{"formula": "alpha-B2O3", "sg": "P3121", "case": "temperature: 1200", "xc": "PET-MAD corrected by r²SCAN", "mean CLTE, 300 K to 1200 K (MD, DFT-corrected potential) [10⁻⁶/K]": 24.5, "thermal expansion anisotropy (max − min over the cell axes) from 300 K to 1200 K in MD with a DFT-corrected potential [10⁻⁶/K]": 54.0, "absolute value of the average linear CTE (300–1200 K) [10⁻⁶/K]": 24.5}